monoclinic Ce2Rh2Ga [C2/c] by r2SCAN meta-GGA => Ce 5d contribution to N(EF) in states per eV per Ce atom 0.61, Ce 4f contribution to N(EF) in states per eV per Ce atom 1.67, Rh 4d contribution to N(EF) in states per eV per Rh atom 0.32, Ga 4s contribution to N(EF) in states per eV per Ga atom 0.033, Ga 4p contribution to N(EF) in states per eV per Ga atom 0.38
trigonal SrPdIrO6 [P-31c], Ir-193 Moessbauer spectrometry by r2SCAN meta-GGA => isomer shift (IS) at the Ir site relative to Ir metal 0.87 mm/s